r2SCAN+rVV10 predicts that HfSnO₃ in R3̄ (at 300 K) has a frequency below which heat is carried in 100 nm grains (50%) of 55 cm-1 and a frequency below which heat is carried in 100 nm grains (90%) of 131 cm-1.
r2SCAN meta-GGA gives rosiaite-type PbSb₂O₆ (at 300 K) a frequency below which heat is carried in 100 nm grains (50%) of 120 cm-1 and a frequency below which heat is carried in 100 nm grains (90%) of 317 cm-1.